tetragonal GaFe<sub>4</sub>Ti<sub>3</sub> [P4/mmm], neutral iron vacancy (8-fold site), 32-atom supercell, elemental reference states / MACE-MPA-0 (machine-learned potential) (remark: doubtful: a label or description may not fit the structure that was computed) / energy of formation: 1.02 eV
triclinic SbGaTe<sub>3</sub> [P-1], neutral tellurium vacancy (site 1 of 3), 30-atom supercell, elemental reference states / LDA (remark: doubtful: it includes the strain energy of another functional's geometry) / energy of formation: 1.51 eV
tetragonal NiPdPt<sub>6</sub> [P4/mmm], neutral palladium-on-platinum antisite defect (next to 4 Pd and 8 Pt), 32-atom supercell, elemental reference states / PBEsol / energy of formation: -0.03 eV
orthorhombic Ag<sub>3</sub>Pd<sub>13</sub> [Amm2], neutral palladium vacancy (site 4 of 7), in the palladium-rich limit, using a cell of 32 atoms / PBEsol / energy of formation: 1.37 eV
fcc Rh, neutral vacancy, 27-atom supercell, elemental reference states / r²SCAN / energy of formation: 2.15 eV [expt.: Rh (Fm-3m): vacancy formation energy = 1.9 eV (from non-linear high-temperature specific heat, modulation calorimetry)]
Sc2TeS [P63/mmc], neutral O interstitial, 32-atom cell, from the pure elements / MS-PBEl (remark: doubtful: it includes the strain energy of another functional's geometry) / energy of formation: -2.63 eV
trigonal IrMgSrO<sub>6</sub> [P312], neutral interstitial magnesium, 27-atom supercell, elemental reference states / MACE-MPA-0 (machine-learned potential) / energy of formation: -5.55 eV
monoclinic SnPt<sub>6</sub>Ba<sub>2</sub>Ge [C2/m], neutral interstitial germanium, 30-atom supercell, elemental reference states / BLYP (remark: doubtful: it includes the strain energy of another functional's geometry) / energy of formation: 1.16 eV
monoclinic MoZnO<sub>4</sub> [C2/m], neutral zinc vacancy (site 2 of 2), 24-atom supercell, elemental reference states / r2SCAN+SOC / energy of formation: 5.61 eV
orthorhombic AgPt<sub>3</sub>Mo<sub>4</sub> [Cmm2], neutral molybdenum-on-silver antisite defect, 32-atom supercell, elemental reference states / MACE-MPA-0 (machine-learned potential) / energy of formation: -0.95 eV
tetragonal NbYAsO [P4/nmm], neutral niobium vacancy, 32-atom supercell, elemental reference states / r²SCAN (remark: doubtful) / energy of formation: 1.31 eV
cubic Sc<sub>7</sub>YN<sub>8</sub> [Fm-3m], neutral yttrium-on-scandium antisite defect (site 1 of 2), 32-atom supercell, elemental reference states / optB88-vdW (remark: doubtful: it includes the strain energy of another functional's geometry) / energy of formation: 0.78 eV